According to DFT (PBEsol), LaPd₅ (P6/mmm) has an elastic shear modulus of 55 GPa and an elastic modulus of 147 GPa.
According to HSE06 hybrid DFT, Au2InGaO4 (P-3m1) has a calculated energy gap of 0.9 eV.
At the r2SCAN+rVV10 level, Ba₅SiB₂N₆ (Imm2) shows an elastic shear modulus of 30 GPa and an elastic modulus of 78 GPa.
At the r2SCAN+rVV10 level, Au8WTcSb6F48 (P-1) (remark: the magnetic order is undecided) shows a highest magnetic moment on any atom of 1.69 μB, a magnetization of 0.04 T and an energy of the lowest non-ferromagnetic order relative to the ferromagnetic state of 0.0 meV per magnetic atom.